{"formula": "uncovered W(110) compared with a NH2/NH3 (3:1)-terminated AlN(0001) surface, one group per top Al atom", "case": "initial uptake of tetrakis(dimethylamido)hafnium after the inhibitor aniline (100 Pa; a full layer wherever it stays), precursor at 10 Pa", "xc": "transition-state theory on rev-vdW-DF2//r2SCAN+rVV10 (no better than guessing on published processes)", "remark": "this method missed its lab check on sticking probabilities; first steps on ideal surfaces, not a film's selectivity; this approach missed its lab check on selectivity; uptake on W(110) is rough", "log10 of the W(110)/AlN uptake rate ratio at 150 °C": 5.1, "log10 of the W(110)/AlN uptake rate ratio at 250 °C": 3.7, "log10 of the W(110)/AlN uptake rate ratio at 350 °C": 2.7}